We ran PET-OMat-S (machine-learned potential) on ordered Mg2RuAl0.75In0.25 (space group Imm2) and found that its heat of formation is -0.2 eV atom⁻¹.